Mg-Ti co-doped wurtzite GaN with 16.7% Mg and 16.7% Ti on the cation sites (film orientation (0001), -2% biaxial strain, Ga32Mg8Ti8N48 simulation cell, one quasi-random structure) was studied in DFT-PBEsol (remark: not checked against measurements), where its static dielectric tensor component ε_11 = ε_22 at constant strain (3 ∥ c) equals 11.09 and its static relative permittivity ε_r along c at constant strain equals 12.74.
The reaction O-H* + AlMe3 → O-AlMe2* + CH4 (AlMe3 = trimethylaluminium) on methyl-terminated amorphous SiO2 with residual OH (2.8 Si-CH3 and 1.4 OH per nm²), a model of SiOCH (1.45 nm² of surface per supercell) was studied in rev-vdW-DF2//r2SCAN+rVV10 (remark: r2SCAN+rVV10 missed its lab check on barriers; one patch of a glass that a learned potential made; the slab may have a lower form), where its activation barrier relative to the adsorbed state equals 0.35 eV and its transition-state energy relative to the separated reactants equals -0.51 eV.
Within HSE06 ΔSCF on r2SCAN geometries, a Ga atom (with a share of the trapped electrons; neighbours O at 1.86, 1.87 and 1.90 Å; nearest metal In at 2.57 Å; 1.85 Å from the defect) at an O vacancy holding one H (charge -1; as H on metal; the missing O was bonded to 2 In, 1 Ga and 1 Zn; nearest metals Ga at 1.9 Å, Zn at 1.9 Å, In at 2.1 Å, In at 2.3 Å and In at 3.7 Å) in a-InGaZnO (In:Ga:Zn = 3:1:2) (remark: not checked against measurements; a learned potential made the glass; metals trap two of the electrons, and in HSE06 such forms are almost never as stable as charge +1; without the cell's charged background, about 0.2 eV higher per unit of positive charge) is found to have a Ga 2p core-level binding energy shift relative to the Ga average in the defect-free film of -0.44 eV.
RhCl3 + CH3 → RhCl2 + CH3Cl (abstraction, gas phase) was studied in transition-state theory with Eckart tunneling on r2SCAN-D4//ωB97X-D3(BJ) (remark: not checked against measurements; in ωB97M-V at 300 °C it's limited by collisions, so only an upper bound; a ground state's spin is unsure; needs a change of spin, so may be far slower; overstated, as the saddle lies below the reactants), where its log10 k_∞ (cm³ molec⁻¹ s⁻¹, doublet PES, T = 100 °C) equals -9.2, its log10 k_∞ (cm³ molec⁻¹ s⁻¹, doublet PES, T = 200 °C) equals -9.2, its log10 k_∞ (cm³ molec⁻¹ s⁻¹, doublet PES, T = 300 °C) equals -9.1 and its log10 k_∞ (cm³ molec⁻¹ s⁻¹, doublet PES, T = 400 °C) equals -9.1.
Within PBEsol + Boltzmann transport with a constant relaxation time, Heusler Pd2ZrAl (Fm-3m) (structure optimized with r2SCAN) (remark: the same calculation in r2SCAN missed its lab check on Hall coefficients for a constant mean free path; the lattice has imaginary phonons at 295 K in one or more functionals) is found to have an ordinary R_H (295 K, B → 0) of 0.357 ×10⁻¹⁰ m³/C.
Within ωB97M-V//ωB97X-D3(BJ), the gas-phase dissociative electron attachment e⁻ + 2-C4F8 → CF3CFCF⁻ + CF3 (parent molecule: (E)-octafluoro-2-butene) (remark: not checked against measurements) is found to have a thermochemical threshold E_th(0 K) of 1.65 eV.
Within DFT-HSE06, an N dangling bond with three Ga back bonds close to the interface of Al2SiO5 on (0001) GaN (distance from interface 2 1.2 Å, within GaN, (000-1) N-face in contact with Al2SiO5) (remark: one site in one model; this method failed its lab check on Si and SiC; includes rebonding) is found to have an optical (vertical) defect level for charge +1 → 0, referenced to the valence band edge of GaN of 1.98 eV, a Franck-Condon shift in the final state of the +1 → 0 charge transition of 1.17 eV and a ΔQ = (Σ m_i ΔR_i²)^½ between charge states +1 and 0 of 7.5 amu^½ Å.
The C–F complex (C_{i}–F_{i}) in c-elemental silicon (charge -1, Cs symmetry, local vibrational mode: the highest of 3 found about its light atoms) was studied in RPBE at r2SCAN's lattice (remark: further local modes may be missing), where its vibrational wavenumber in the harmonic approximation using a cell with 64 sites and a single k point equals 955 1/cm.
A Ge dopant on an Al site in wurtzite aluminium nitride (charge 0, spin 1/2, about Cs symmetry, nucleus: Al with 4 N at 1.89 to 1.91 Å, 2.94 Å from the atom with the most spin, mean of 2 alike) was studied in r2SCAN on HSE06 geometries (remark: this charge is never the stable one), where its e²qQ/h of ²⁷Al equals -1.84 MHz and its site spin magnetisation (Voronoi-cell integration) equals 0.023 electrons.
Within DFT-HSE06, an O vacancy with added F near the interface of amorphous Al2O3 on amorphous In3GaZn2O8 (1.3 Å into the amorphous In3GaZn2O8 from interface 1) (remark: one site in one model; a nearby site is lower; a lower state of another sort isn't counted; a lower structure may be missing; not checked against measurements) is found to have a passivation reaction energy referenced to F2 molecules, with the Fermi level at mid-gap of amorphous In3GaZn2O8 (negative = exothermic) of -3.09 eV and an energy of reaction for passivation from HF with 1/2 H2 given off, Fermi energy at midgap of amorphous In3GaZn2O8 (negative = exothermic) of -0.18 eV.
Within harmonic transition-state theory on optB88-vdW//rev-vdW-DF2, CH3N(a) → CH2N(a) + H(a) on the Mo(321) facet (remark: the same calculation in rev-vdW-DF2 missed its lab check on barriers) is found to have a log10(k_f/s⁻¹) at 200 °C of 7.8, a log10(k_f/s⁻¹) at 300 °C of 8.5, a log10(k_f/s⁻¹) at 400 °C of 9.1 and a common logarithm of the rate constant of the back reaction in s⁻¹ per site, at 300 °C and unit coverages of 4.0.
interstitial hydrogen in low-density amorphous InGaZnO4 (5.53 g/cm³) (number of atoms: 168, sample index: 2, Fermi level: CBM, reference: ½H2) was studied in DFT-r2SCAN (remark: a learned potential made the glass; the activation energy is too high, to judge by measurements), where its E_form,min + E_mig (long-range), charge +1 equals 0.25 eV.